- RhV6Hf (P21/m, no. 11): r2SCAN density 8.34 g/cm³, energy above competing phases 31 meV/atom, cohesive energy 5.20 eV/atom, states at Fermi level 1.05 per eV per atom
- InAg2Ge (F-43m, no. 216): r2SCAN density 8.51 g/cm³, energy above competing phases 293 meV/atom, cohesive energy 2.75 eV/atom, states at Fermi level 0.52 per eV per atom